Within optB88-vdW//r2SCAN+rVV10, the reaction CH3O3S* + H2 → MeSO3H + H* at a full inhibitor layer of methanesulfonic acid (bound by MeSO3H + OH* → CH3SO3* + H2O; 3.6 per nm²) on non-crystalline Al₂O₃ with 7.2 surface OH groups per square nanometer (A = 1.11 nm² per cell) (remark: r2SCAN+rVV10 missed its lab check on layers' densities and losses; one patch of a glass that a learned potential made; the reference surface relaxed to a lower form; the slab has a lower form) is found to have a reaction energy (from the separated reactants to the adsorbed products) of 1.47 eV, a reaction energy (from the separated reactants to the separated products) of 2.76 eV and a desorption energy of the gaseous product of 1.28 eV.
Within harmonic transition-state theory on optB88-vdW//rev-vdW-DF2, the bond scission of adsorbed CHC(CF₃)O that gives CC(CF₃)O* and H* on iridium (111) (remark: the same calculation in rev-vdW-DF2 missed its lab check on barriers) is found to have a log10 of the forward rate constant in s⁻¹ (200 °C) of 7.1, a log10 of the forward rate constant in s⁻¹ (300 °C) of 8.2, a log10 of the forward rate constant in s⁻¹ (400 °C) of 8.9 and a log10 of the backward rate constant in s⁻¹ (300 °C, per site at unit coverages) of 8.5.
Within r²SCAN, V_O near the interface of HfO₂/SiO₂ on Si₀.₇₅Ge₀.₂₅(001) pseudomorphically strained to Si (0.3 Å into the Si0.75Ge0.25 from interface 1, the upper (001) face of Si0.75Ge0.25 against SiO2, total charge 0, reaction: among the atoms of Si-Si + HCl, a step that breaks Si-Si and O-H and forms Si-H and Si-H) (remark: one path at one site in one model; a more direct path may be much lower; not checked against measurements) is found to have a forward barrier of 1.81 eV.
Within LDA, wurtzite-type Al₀.₆₇Sc₀.₃₃N with yttrium substituted on 16.7% of the cation sites ((0001) film, +1% biaxial strain, one Al₂₄Sc₁₆Y₈N₄₈ SQS) (remark: the same calculation in r2SCAN+rVV10 missed its lab check) is found to have an electromechanical coupling kt² of 37.3 %.
the appearance of Cl⁺ from gaseous SiCl₂(OH₂) under electron impact (co-products: SiCl(OH₂) + 2 e⁻) was studied in PBE0-D3(BJ)//ωB97X-D3(BJ) (remark: not checked against measurements), where its thermochemical threshold energy at 0 K equals 17.38 eV.
Within PBE0-D3(BJ)//ωB97X-D3(BJ), the gas-phase ion-pair formation e⁻ + Sn(iPr)(NMe2)3 → Sn(NMe2)3⁻ + iPr⁺ + e⁻ (remark: not checked against measurements) is found to have a thermochemical threshold energy at 0 K of 7.41 eV.
A C atom (bonded to 3 H and Al) of intact adsorbed AlMe2Cl on RuAl(110) (clean surface) (1.00 nm⁻² coverage) was studied in PBEsol ΔSCF on r2SCAN+rVV10 geometries (remark: its lab check passed, but had no case like this; at best metastable, as a reacted form is lower), where its core-level C 1s binding energy (from the Fermi level, calibrated to one measured line) equals 283.14 eV.
Tricarbonyl(trimethylenemethane)ruthenium adsorbed on a full inhibitor layer of acetylacetone (enol) (bound by Hacac + OH* → C5H7O2* + H2O; 3.3 per nm²), less one molecule per cell, on non-crystalline HfO₂ with 6.7 surface OH groups per square nanometer (A = 1.19 nm² per cell) was studied in transition-state theory on optB88-vdW//r2SCAN+rVV10 (remark: not checked against measurements; one patch of a glass that a learned potential made; with estimated vibrations), where its log10 of the rate constant of molecular desorption in s⁻¹ (150 °C) equals 11.0, its log10 of the rate constant of molecular desorption in s⁻¹ (250 °C) equals 12.3 and its log10 of the rate constant of molecular desorption in s⁻¹ (350 °C) equals 13.1.
Within r²SCAN, an In atom (with a share of the trapped electrons; neighbours O at 2.12, 2.14, 2.39 and 2.43 Å; nearest metal Ga at 2.64 Å; 1.92 Å from the defect) at an O vacancy (charge 0; the missing O was bonded to 1 In, 1 Ga and 2 Zn; nearest metals Ga at 1.5 Å, In at 1.9 Å, Zn at 2.4 Å, Zn at 2.5 Å and Zn at 3.6 Å) in InGaZnO₄ (amorphous, low density, 5.24 g/cm³) (remark: not checked against measurements; a learned potential made the glass; with the core hole its sign may differ) is found to have an initial-state In 1s binding-energy shift (relative to its element's mean in the defect-free film) of 0.49 eV and an initial-state In 1s binding-energy shift (relative to the same atom without the defect) of 0.18 eV.
the reaction TiCpCl3(g) + 12 Al(CH3)2Cl(g) → Al3Ti(s) + 6 Al(CH3)Cl2(g) + 3 AlCl(g) + 5/2 C2H2(g) + 18 CH3(g) was studied in ωB97M-V with measured sublimation enthalpies and rev-vdW-DF2's formation energy of the solid (remark: this method missed its lab check), where its reaction enthalpy at 298 K equals 40.99 eV.
The reaction O-[C4H12NSi]* + HfI4 → O-HfI3* + [C4H12NSi]I at a full inhibitor layer of bis(dimethylamino)dimethylsilane (bound by SiMe2(NMe2)2 + H* → SiC4H12N* + C2H7N; 2.1 per nm²) on non-crystalline SiO₂ with 4.1 surface OH groups per square nanometer (1.45 nm² surface unit cell, gas-phase pressure of 10 Pa) was studied in transition-state theory on rev-vdW-DF2//r2SCAN+rVV10 (remark: not checked against measurements; one patch of a glass that a learned potential made; the slab has a lower form; with estimated vibrations), where its log10 of the rate constant of the reaction from the adsorbed state in s⁻¹ (250 °C) equals -1.7.
An O atom (bonded to 1 In, 1 Ga and 2 Zn; 2.65 Å from the defect) at an O vacancy (charge 0; the missing O was bonded to 1 In, 1 Ga and 1 Zn; nearest metals Ga at 1.4 Å, In at 1.8 Å, Zn at 2.4 Å, Zn at 3.2 Å and Zn at 3.3 Å) in amorphous oxide with a metal composition of In:Ga:Zn = 1:1:2 was studied in LAK on r2SCAN geometries (remark: such values missed their lab check; a learned potential made the glass), where its quadrupole coupling C_Q of ¹⁷O equals -3.17 MHz.
An O atom (neighbours Ga at 1.88 Å (which has 5 O), Zn at 1.98 Å (4 O), In at 2.22 Å (4 O), In at 2.49 Å (6 O); 3.49 Å from the defect) at an O vacancy (charge +1; the missing O was bonded to 4 In; nearest metals In at 2.2 Å, In at 2.2 Å, In at 2.3 Å, In at 2.3 Å and Ga at 3.8 Å) in amorphous In-Ga-Zn oxide (In:Ga:Zn = 3:1:1) was studied in LAK on r2SCAN geometries (remark: a learned potential made the glass; it may ionize in a larger cell; this form is never the stable one in HSE06), where its net s spin on the atom (in its PAW sphere) equals 0.004 electrons and its net p spin on the atom (in its PAW sphere) equals 0.040 electrons.
Within RPBE-D3//r2SCAN+rVV10, SiH2Cl2 adsorbed on Si(100)-(2×1), with one NH2 and one H on each dimer, and every NH2 on the same side of the row (coverage 0.85 per nm², intact) (remark: not checked against measurements; at best metastable, as a reacted form is lower in r2SCAN+rVV10) is found to have an adsorption energy (negative if bound) of -0.42 eV.
a 180° domain wall on the (010) plane of Pca2_1 Hf₀.₉₂₉La₀.₀₃₆Ta₀.₀₃₆O₂ (tetragonal pattern flipped at the wall, polar layers unshifted, local structure as in the Pbca phase, one random solid-solution snapshot, N = 168 sites) was studied in r2SCAN+rVV10 (remark: not checked against measurements; its three steps pass no Ta), where its mean barrier for the wall to move one step, held flat (with oxygen crossing the cation plane) equals 286 mJ/m².
the bond scission of adsorbed CH₂NHC that gives CHNHC* and H* on ruthenium (101̄1) was studied in rev-vdW-DF2 (remark: this method missed its lab check), where its activation barrier from the adsorbed reactant equals 0.38 eV.
gaseous SnMe3(OAc) (name: (acetato)trimethyltin) was studied in r2SCAN-D4//ωB97X-D3(BJ) (remark: not checked against measurements; the ion is at best metastable), where its adiabatic electron affinity (the anion is rearranged) equals 0.08 eV and its anion vertical detachment energy (the anion is rearranged) equals 1.82 eV.
the dissociative attachment process e + RuBr₄ → Br + RuBr₃⁻ in the gas phase was studied in B2GP-PLYP-D3(BJ)//ωB97X-D3(BJ) (remark: not checked against measurements), where its thermochemical threshold energy at 0 K equals -1.23 eV.
Within PBEsol, the band of the bend of OH bonded to three Y (the lower in wavenumber of 2 such; 6 modes per cell) on hydroxylated (111) surface of bixbyite Y₂O₃ with a bridging OH density of 3.1 nm⁻² (in-plane cell area of 1.9 nm²) (remark: such values missed their lab check in r2SCAN+rVV10) is found to have a harmonic wavenumber (intensity-weighted mean) of 489 cm-1.
The 42 Zn atoms in amorphous oxide with a metal composition of In:Ga:Zn = 1:3:6 (defect-free, melt-quenched sample 4) was studied in r²SCAN (remark: such values missed their lab check; a learned potential made the glass), where its mean size of the quadrupole coupling C_Q of ⁶⁷Zn (over all) equals 22.8 MHz, its mean size of the quadrupole coupling C_Q of ⁶⁷Zn (over the 33 bonded to 4 O) equals 22.8 MHz and its mean size of the quadrupole coupling C_Q of ⁶⁷Zn (over the 7 bonded to 5 O) equals 18.9 MHz.
Within HSE06 on r2SCAN geometries, Agᵢ migration in HfN (Fm3̄m, no. 225) (remark: not checked against measurements; a hybrid on so coarse a k-mesh is unreliable in a metal) is found to have a migration barrier (in all three dimensions) of 2.14 eV.
Te_As in zinc-blende InAs (F4̄3m, no. 216) (charge state +1, free-carrier scattering neglected, defect concentration 1 × 10²⁰ cm⁻³) was studied in PBEsol (partly with r2SCAN force constants) + T-matrix and Boltzmann transport (remark: the same calculation in r2SCAN missed its lab check on dopants that give free carriers; the defect's scattering is probably a little low; the host's gap nearly or wholly closes in this functional), where its lattice thermal conductivity at 300 K (with only the defect's force-constant change) equals 17.0 W/(m K).
The γ-line for a rigid shift of 1/3[1̄1̄23] on the (112̄2) plane of GaP (P6₃mc, no. 186) (d = 1.23 Å between the atomic planes on either side of the cut) was studied in r²SCAN (remark: not checked against measurements), where its unstable stacking fault energy (also relaxed sideways) equals 1988 mJ/m² and its fraction of the slip at the energy's maximum (also relaxed sideways) equals 0.75.
the gas-phase ion-pair formation e⁻ + Nb(NEt2) → Nb⁻ + NEt2⁺ (rearranged) + e⁻ was studied in B2GP-PLYP-D3(BJ)//ωB97X-D3(BJ) (remark: not checked against measurements; an atom's spin-orbit lowering may be too small), where its thermochemical threshold energy at 0 K equals 7.94 eV.
Within DD-PBE0 on HSE06 geometries, Al on Si's site next to a vacancy of N in beta-Si3N4 (P63/m) (charge +1, spin 1/2, on the N site with 3 Si at a mean 1.73 Å, about Cs symmetry, nucleus: N with 2 Si at 1.72 Å and 1 Al at 1.77 Å, 3.21 Å from the atom with the most spin) (remark: this charge is never the stable one) is found to have an isotropic ¹⁴N hyperfine coupling a of 4.97 MHz, an axial ¹⁴N hyperfine coupling b (A∥ = a + 2b) of 0.98 MHz, a quadrupole coupling eQVzz/h of ¹⁴N of -1.61 MHz and a net spin on the atom (in its Voronoi cell) of 0.019 electrons.
one Li atom on a free-standing trigonal-prismatic (1H) MoSe₂ monolayer lacking one Se atom in the upper face and the Se atom directly beneath it was studied in r2SCAN+rVV10 (remark: not checked against measurements), where its barrier to pass through the sheet from where it lands equals 3.75 eV.
Within transition-state theory on rev-vdW-DF2//r2SCAN+rVV10, the reaction Ru(EtCp)(dmpd) → Ru(EtCp)* + dmpd* (Ru(EtCp)(dmpd) = (2,4-dimethylpentadienyl)(ethylcyclopentadienyl)ruthenium) at a full inhibitor layer of acetylacetone (enol) (bound by Hacac → C5H7O2* + ½ H2; 3.4 per nm²), less one molecule per cell, on bare TiN(100) (1.78 nm² cell, gas at 10 Pa) (remark: not checked against measurements; from a constrained structure, not a true saddle; its electronic state is in doubt; with estimated vibrations) is found to have a Arrhenius activation energy of the reaction from the adsorbed state (250 °C) of 5.32 eV and a log10 of the rate constant of the reaction from the adsorbed state in s⁻¹ (250 °C) of -37.7.
the Si vacancy on the Pd/Si-terminated (101̄0) surface of Fe₂P-type Pd₂Si (bulk-terminated, minimum-surface-energy termination) was studied in RPBE (remark: the same calculation in r2SCAN missed its lab check on pure metals' adatoms; the crystal distorts easily, so it may depend on the cell), where its migration barrier (along [001]) equals 1.31 eV and its activation energy of diffusion, formation plus migration (along [001], stoichiometric crystal at 300 °C) equals 1.73 eV.
Within harmonic transition-state theory on RPBE//rev-vdW-DF2, the reaction CHNH2* → CNH2* + H* on Si-terminated TiSi(210) (axes b < c < a) is found to have a log10 of the forward rate constant in s⁻¹ (200 °C) of 3.8, a log10 of the forward rate constant in s⁻¹ (300 °C) of 5.4, a log10 of the forward rate constant in s⁻¹ (400 °C) of 6.6 and a log10 of the backward rate constant in s⁻¹ (300 °C, per site at unit coverages) of 8.8.
the aqueous cleavage of the Si-Cl bond of Si(OH)3-Cl by water (3 further explicit waters, in pure water, associative path) was studied in r2SCAN-D4/SMD//B3LYP-D4 (remark: this method missed its lab check), where its Gibbs energy barrier at 25 °C (largest rise from the reactants or any minimum reached first) equals 38.2 kJ/mol and its log10 of the Eyring rate per bond in s⁻¹ (25 °C, in pure water) equals 6.1.
An ordered monolayer of the thiol C6H5F9S (R-SH → RS* + ½ H2, R = 1H,1H,2H,2H-perfluorohexyl) on clean Cu(111) (areal density 3.64 nm⁻², 2-molecule supercell) was studied in r2SCAN+rVV10 on rev-vdW-DF2 geometries (remark: this kind of calculation missed its lab check; without the metal adatoms that real thiolates bind; such changes were mostly too negative), where its change in work function on coating equals 0.25 eV.
Within DD-PBE0 on HSE06 geometries, As_O in beta-Ga₂O₃ (charge +2, spin 1/2, on the O site with 3 Ga at a mean 1.91 Å, about C1 symmetry, nucleus: As with 1 O at 1.83 Å and 2 Ga at 2.31 to 2.48 Å, part of the defect and with the most spin) (remark: this charge is never the stable one) is found to have a quadrupole coupling eQVzz/h of ⁷⁵As of -342 MHz and a net spin on the atom (in its Voronoi cell) of 0.565 electrons.